Calculated properties

Formula  Space group  System  Theory  Near-Fermi-level density of states (DOS, window half-width ≈ 0.4 eV) [states/eV per atom]
Al2 C1 V3  No. 213  -  DFT (LDA)  0.553
Fe1 Nb6 Sn2  No. 157  Cd_Sn, 1-in-6 replacement  WC  0.858
C3 Nb1 V2 W1  No. 8  -  DFT-r2SCAN  0.516
Ta2MoS5Se  -  neutral Se vacancy in a sheet, 36-atom cell  GAM  0.460